Calculated properties

When aniline adsorbed on hydroxylated (-111) surface of monoclinic ZrO2, with 4.5 bridging OH groups per nm² (1.33 nm² periodic slab model) is calculated with transition-state theory on r2SCAN+rVV10 (remark: not checked against measurements; includes a rearrangement of the surface), the Arrhenius Ea for molecular desorption at 250 °C is 1.49 eV, the log10 of the desorption prefactor of the molecularly adsorbed species in s⁻¹ at 250 °C is 17.7, the common logarithm of k_des in s⁻¹ for the molecularly adsorbed species leaving intact at 150 °C is -0.1, the common logarithm of k_des in s⁻¹ for the molecularly adsorbed species leaving intact at 250 °C is 3.3, the common logarithm of k_des in s⁻¹ for the molecularly adsorbed species leaving intact at 350 °C is 5.6 and the common logarithm of k_des in s⁻¹ for the molecularly adsorbed species leaving intact at 450 °C is 7.3. When a Ga atom (neighbours O at 1.85, 1.86 and 1.87 Å; H at 1.57 Å; nearest metal Zn at 2.63 Å; 1.57 Å from the defect) at interstitial H (charge -1; as H on metal; nearest metals Ga at 1.6 Å, Ga at 2.0 Å, In at 2.6 Å, Zn at 3.5 Å and Zn at 3.5 Å) in amorphous InGaZnO4 (cooled at 270 K/ps) is calculated with r2SCAN ΔSCF (remark: not checked against measurements; a learned potential made the glass; usually not the lowest form at this charge; without the cell's charged background, about 0.2 eV higher per unit of positive charge), the core-electron binding energy shift ΔCEBE of Ga 2p from the Ga mean in the defect-free film is -0.25 eV. When the surface dissociation step COOH* + * → CO2* + H* on Al/Rh-terminated RhAl(110) is calculated with harmonic transition-state theory on r2SCAN+rVV10//rev-vdW-DF2 (remark: the same calculation in rev-vdW-DF2 missed its lab check on barriers), the log10 k_fwd (s⁻¹) at 200 °C is 1.6, the log10 k_fwd (s⁻¹) at 300 °C is 3.6, the log10 k_fwd (s⁻¹) at 400 °C is 5.1 and the log10 of the reverse reaction rate per site in s⁻¹ at unit coverages and 300 °C is 2.3. When an O atom (bonded to 2 In and 2 Zn; 2.19 Å from the defect) at interstitial H (charge +1; as a hydroxyl; nearest metals Zn at 2.4 Å, Zn at 2.4 Å, Zn at 2.4 Å, In at 2.5 Å and In at 2.7 Å) in In-Zn-O in the amorphous phase (In:Zn at. ratio 1:3) is calculated with LAK on r2SCAN geometries (remark: such values missed their lab check; a learned potential made the glass; the sign means little, as η is near 1), the ¹⁷O C_Q is 0.96 MHz. When randomly distributed substitutional Al on Ti sites in Al3Ti (I4/mmm) (D0₂₂ structure, 3.1 defects per 100 lattice sites, i.e. 12% of the Ti sublattice) is calculated with GGA-PBEsol, the typical Ti–Ti NN distance is 3.82 Å, the typical dNN(Ti→Al) is 2.70 Å and the typical Al–Al NN distance is 2.70 Å. When the neutral complex [ReO3Cl(H2O)2] in water (octahedral, S = 0) is calculated with B3LYP-D4/C-PCM with 12 explicit outer waters, the mean Re–Cl bond distance is 2.476 Å, the average Re=O bond length is 1.721 Å, the mean rhenium–oxygen distance for inner-sphere water ligands is 2.220 Å, the number of H-bonds donated to outer-shell waters is 4 and the number of hydrogen bonds accepted from outer-sphere water molecules is 3. We ran PBE0-D3(BJ)//ωB97X-D3(BJ) on gaseous Zr(NMe2)3 (name: tris(dimethylamido)zirconium) (remark: not checked against measurements) and found that its vertical ionization potential is 5.24 eV and its adiabatic ionisation potential (AIP) is 5.14 eV. We ran r2SCAN-D4//ωB97X-D3(BJ) on the gas-phase dissociative ionization e⁻ + n-C3F7OCH3 → CH3OCFCF2CF3 + F⁺ + 2 e⁻ (parent molecule: heptafluoropropyl methyl ether) and found that its thermochemical onset at 0 K is 22.53 eV. We ran HSE06 on r2SCAN geometries on a Zn atom (with a share of the trapped electrons; neighbours O at 2.01, 2.03 and 2.04 Å; nearest metal Zn at 2.71 Å; 4.76 Å from the defect) at interstitial H (charge -1; as a hydroxyl; nearest metals In at 2.6 Å, In at 2.7 Å, In at 2.7 Å, Zn at 2.9 Å and Zn at 3.1 Å) in In-Zn-O in the amorphous phase (In:Zn at. ratio 1:1) (remark: such values missed their lab check; a learned potential made the glass; metals trap two of the electrons, and in HSE06 such forms are almost never as stable as charge +1; includes a lasting rearrangement of the glass) and found that its ⁶⁷Zn NMR quadrupolar coupling parameter C_Q is -9.9 MHz and its electric-field-gradient (EFG) asymmetry η is 0.59. We ran HSE06-D3//r2SCAN+rVV10 on MoCl5 adsorbed on Si-CH3-terminated a-SiO2 (4.1 Si-CH3 nm⁻²) (adsorbed as the whole molecule, 0.69 per square nanometre) (remark: not checked against measurements; one small patch, and a learned potential made the glass) and found that its ΔE_ads (negative means binding) is -0.71 eV. When gaseous Hf(OMe)4(NHMe2) (name: (dimethylamine)tetramethoxohafnium) is calculated with ωB97M-V without VV10//ωB97X-D3(BJ), the dipole moment μ is 1.48 D. We ran PBE0-D3(BJ)//ωB97X-D3(BJ) on the separation of gas-phase Mo(PH3) into neutral Mo and PH3 fragments (remark: not checked against measurements; a species has a lower, rearranged form) and found that its 0 K bond dissociation energy is 0.22 eV.